According to LAK on r²SCAN geometries, a Zn atom (neighbours O at 1.94, 2.04 and 2.06 Å; H at 1.65 Å; nearest metal Zn at 2.82 Å; 1.65 Å from the defect) at an O vacancy holding one H (charge +1; as H on metal; the missing O was bonded to 2 In and 2 Zn; nearest metals Zn at 1.8 Å, Zn at 2.0 Å, In at 2.3 Å, In at 2.6 Å and Ga at 3.4 Å) in amorphous InGaZnO_x (In/Ga/Zn molar ratio 2/1/1) (remark: such values missed their lab check; a learned potential made the glass) has a ⁶⁷Zn NQCC (C_Q) of -15.8 MHz and a quadrupole asymmetry parameter η of 0.66. At the HSE06 on r²SCAN geometries level, a Zn atom (bonded to 4 O at 1.91 to 2.08 Å) (the 2nd highest in coupling of 3 such) in amorphous InGaZnO_x (In/Ga/Zn molar ratio 2/2/1) (undefected host, quenched structure no. 1) (remark: such values missed their lab check; a learned potential made the glass; the sign means little, as η is near 1) shows a ⁶⁷Zn NQCC (C_Q) of -23.4 MHz. At the DFT (r2SCAN) level, a Zn atom (neighbours O at 1.91, 1.96, 2.00 and 2.29 Å; nearest metal Zn at 2.97 Å; 1.93 Å from the defect) at an O vacancy (charge +2; the missing O was bonded to 1 Ga and 2 Zn; nearest metals Zn at 1.9 Å, Zn at 2.0 Å, Ga at 2.2 Å, Zn at 3.3 Å and Ga at 3.5 Å) in a-InGaZnO4 (low density, 5.24 g/cc) (remark: such values missed their lab check; a learned potential made the glass) shows a ⁶⁷Zn NQCC (C_Q) of 22.0 MHz and a quadrupole asymmetry parameter η of 0.27. According to HSE06 on r²SCAN geometries, a Zn atom (bonded to 4 O at 1.95 to 2.02 Å) in amorphous Ga-Zn-O with Ga:Zn = 1:2 (undefected host, quenched structure no. 2) (remark: such values missed their lab check; a learned potential made the glass) has a ⁶⁷Zn NQCC (C_Q) of 7.3 MHz. According to HSE06 on r²SCAN geometries, a Zn atom (bonded to 4 O; 2.82 Å from the defect) at an O vacancy (charge 0; the missing O was bonded to 4 Zn; nearest metals Zn at 1.7 Å, Zn at 1.9 Å, Zn at 2.1 Å, Zn at 2.8 Å and Zn at 2.9 Å) in amorphous In-Zn oxide (In:Zn = 1:5) (remark: such values missed their lab check; a learned potential made the glass; it may ionize in a larger cell) has a ⁶⁷Zn NQCC (C_Q) of 32.3 MHz. According to r²SCAN with semicore states, a Zn atom (bonded to 4 O at 1.90 to 2.14 Å) in amorphous InGaZnO_x (In/Ga/Zn molar ratio 3/1/1) (undefected host, quenched structure no. 4) (remark: such values missed their lab check; a learned potential made the glass) has a ⁶⁷Zn NQCC (C_Q) of 26.5 MHz. According to HSE06 on r²SCAN geometries, a Zn atom (with a share of the trapped electrons; neighbours O at 2.03, 2.03 and 2.04 Å; nearest metal Ga at 2.40 Å; 2.83 Å from the defect) at interstitial H (charge -1; as a hydroxyl; nearest metals Ga at 2.4 Å, Ga at 2.6 Å, Ga at 2.6 Å, Ga at 2.8 Å and Zn at 2.8 Å) in amorphous Ga-Zn-O with Ga:Zn = 5:1 (remark: such values missed their lab check; a learned potential made the glass; it may ionize in a larger cell; metals trap two of the electrons, and in HSE06 such forms are almost never as stable as charge +1; includes a lasting rearrangement of the glass) has a ⁶⁷Zn NQCC (C_Q) of 17.3 MHz and a quadrupole asymmetry parameter η of 0.70. At the DFT (r2SCAN) level, a Zn atom (bonded to 4 O; 2.93 Å from the defect) at an O vacancy (charge +2; the missing O was bonded to 1 In, 1 Ga and 2 Zn; nearest metals Zn at 2.4 Å, In at 2.5 Å, Zn at 2.7 Å, Zn at 2.9 Å and Ga at 3.0 Å) in amorphous InGaZnO_x (In/Ga/Zn molar ratio 1/1/2) (remark: such values missed their lab check; a learned potential made the glass; includes a lasting rearrangement of the glass) shows a ⁶⁷Zn NQCC (C_Q) of 20.6 MHz and a quadrupole asymmetry parameter η of 0.47. At the HSE06 on r²SCAN geometries level, a Zn atom (bonded to 5 O; 3.34 Å from the defect) at an O vacancy holding one H (charge -1; as H on metal; the missing O was bonded to 2 In and 2 Zn; nearest metals Zn at 1.9 Å, Zn at 2.0 Å, In at 2.2 Å, In at 2.4 Å and Zn at 3.3 Å) in amorphous In-Zn-O with In:Zn = 1:2 (remark: such values missed their lab check; a learned potential made the glass; it may ionize in a larger cell; metals trap two of the electrons, and in HSE06 such forms are almost never as stable as charge +1; the sign means little, as η is near 1) shows a ⁶⁷Zn NQCC (C_Q) of 18.1 MHz. According to HSE06 on r²SCAN geometries, a Zn atom (bonded to 6 O; to 4 O without the defect; 2.48 Å from the defect) at interstitial H (charge +1; as a hydroxyl; nearest metals Ga at 2.3 Å, Zn at 2.5 Å, In at 2.6 Å, In at 2.9 Å and Ga at 2.9 Å) in amorphous In-Ga-Zn oxide (In:Ga:Zn = 1:3:6) (remark: such values missed their lab check; a learned potential made the glass) has a ⁶⁷Zn NQCC (C_Q) of -27.9 MHz. According to DFT (r2SCAN), a Zn atom (bonded to 4 O; 3.49 Å from the defect) at interstitial H (charge -1; as a hydroxyl; nearest metals In at 2.4 Å, Zn at 2.5 Å, Zn at 2.6 Å, Zn at 2.8 Å and Zn at 2.9 Å) in amorphous In-Zn-O with In:Zn = 1:3 (remark: such values missed their lab check; a learned potential made the glass; it may ionize in a larger cell; metals trap two of the electrons, and in HSE06 such forms are almost never as stable as charge +1; includes a lasting rearrangement of the glass) has a ⁶⁷Zn NQCC (C_Q) of 18.6 MHz and a quadrupole asymmetry parameter η of 0.62. At the HSE06 on r²SCAN geometries level, a Zn atom (bonded to 5 O; 3.13 Å from the defect) at an O vacancy (charge +2; the missing O was bonded to 3 Ga; nearest metals Ga at 2.0 Å, Ga at 2.2 Å, Ga at 2.4 Å, Zn at 3.1 Å and Ga at 3.1 Å) in amorphous Ga-Zn-O with Ga:Zn = 2:1 (remark: such values missed their lab check; a learned potential made the glass) shows a ⁶⁷Zn NQCC (C_Q) of 14.5 MHz. According to LAK on r²SCAN geometries, a Zn atom (bonded to 4 O; 3.70 Å from the defect) at interstitial H (charge -1; as a hydroxyl; nearest metals Ga at 2.3 Å, In at 2.4 Å, Zn at 2.7 Å, In at 2.7 Å and Zn at 2.8 Å) in amorphous In-Ga-Zn oxide (In:Ga:Zn = 2:1:2) (remark: such values missed their lab check; a learned potential made the glass; it may ionize in a larger cell; metals trap two of the electrons, and in HSE06 such forms are almost never as stable as charge +1) has a ⁶⁷Zn NQCC (C_Q) of 29.9 MHz. At the DFT (r2SCAN) level, a Zn atom (bonded to 4 O; 3.90 Å from the defect) at an O vacancy (charge +2; the missing O was bonded to 3 In; nearest metals In at 1.9 Å, In at 2.1 Å, In at 2.6 Å, Zn at 2.9 Å and Zn at 3.3 Å) in amorphous In-Zn-O with In:Zn = 1:1 (remark: such values missed their lab check; a learned potential made the glass) shows a ⁶⁷Zn NQCC (C_Q) of 10.0 MHz and a quadrupole asymmetry parameter η of 0.87. According to LAK on r²SCAN geometries, a Zn atom (bonded to 4 O; 3.35 Å from the defect) at an O vacancy holding two H (charge +2; as one H on metal and a hydroxyl; the missing O was bonded to 1 In and 2 Ga; nearest metals Ga at 2.0 Å, In at 2.0 Å, Ga at 2.5 Å, Zn at 3.5 Å and Ga at 3.5 Å) in amorphous InGaZnO_x (In/Ga/Zn molar ratio 2/3/1) (remark: such values missed their lab check; a learned potential made the glass) has a ⁶⁷Zn NQCC (C_Q) of -21.1 MHz. According to HSE06 on r²SCAN geometries, a Zn atom (bonded to 4 O; 3.30 Å from the defect) at an O vacancy holding one H (charge +1; as H on metal; the missing O was bonded to 2 In and 2 Zn; nearest metals Zn at 1.7 Å, In at 2.5 Å, In at 2.7 Å, Zn at 2.8 Å and Ga at 3.1 Å) in amorphous InGaZnO_x (In/Ga/Zn molar ratio 5/1/3) (remark: such values missed their lab check; a learned potential made the glass; includes a lasting rearrangement of the glass) has a ⁶⁷Zn NQCC (C_Q) of -23.3 MHz.